We ran DFT-LDA on a rutile cell of 8 TiO2 formula units with 2 Ti replaced with Al and 1 O atom removed (lowest-energy configuration found, (101) film epitaxially strained to IrO2, space group P1, ideal rutile axes, single domain at 0 K and constant strain) (remark: the same calculation in r2SCAN+rVV10 missed its lab check; undoped rutile TiO2 comes out much too soft) and found that its mean static permittivity is 44.5, its static permittivity normal to the film is 60.2, its static permittivity along a is 33.0, its static permittivity along b is 31.0 and its static permittivity along c is 69.5.